First-principles data

PBEsol predicts that antisite mixing between the sublattices of ruthenium aluminide (Pm-3m, no. 221) (long-range order parameter 0.75, where 1 is ordered and 0 random, begun with parallel moments) has a magnetic moment magnitude averaged over atoms of 0.03 Bohr magnetons and a largest absolute magnetic moment on any atom of 1.25 Bohr magnetons.
r2SCAN on PBEsol geometries predicts that randomly distributed Co_Si substitutional defects in cobalt disilicide (Fm-3m, no. 225) (5.8 per 100 lattice sites, or 9% of the Si sites, begun with parallel moments) (remark: this functional tends to overestimate metals' moments) has a magnetic moment magnitude averaged over atoms of 0.16 Bohr magnetons and a largest absolute magnetic moment on any atom of 1.86 Bohr magnetons.
r2SCAN on PBEsol geometries gives Ni48Al12N40 (amorphous) (melt-quenched, begun with parallel moments) (remark: some light atoms bonded to each other; partly a metal with trapped N2 molecules; its elements have begun to separate, so it may depend on the cell's size; not fully relaxed; this functional tends to overestimate metals' moments; a learned potential made the glass) a mean site moment size of 0.05 Bohr magnetons and a maximum absolute atomic magnetic moment of 0.81 Bohr magnetons.
r2SCAN on PBEsol geometries gives a random distribution of interstitial oxygen in vanadium disilicide (P6222, no. 180) (5.8 per 100 lattice sites, begun with parallel moments) (remark: some moments ended antiparallel, which may not be the lowest order; the interstitials may not be on their most stable site; not fully relaxed; this functional tends to overestimate metals' moments) a magnetic moment magnitude averaged over atoms of 0.05 Bohr magnetons and a largest absolute magnetic moment on any atom of 0.96 Bohr magnetons.
PBEsol predicts that randomly placed Mo atoms on Si sites in MoSi2 (I4/mmm) (12.2 per 100 lattice sites, or 18% of the Si sites, begun with parallel moments) (remark: a cell changed shape, which a film might not allow; relaxed without spin) has a magnetic moment magnitude averaged over atoms of 0.00 Bohr magnetons and a largest absolute magnetic moment on any atom of 0.00 Bohr magnetons.
r2SCAN on PBEsol geometries predicts that randomly distributed B_Si substitutional defects in cobalt monosilicide (P213, no. 198) (3.1 per 100 lattice sites, or 6% of the Si sites, begun with parallel moments) (remark: this functional tends to overestimate metals' moments) has a magnetic moment magnitude averaged over atoms of 0.06 Bohr magnetons and a largest absolute magnetic moment on any atom of 0.76 Bohr magnetons.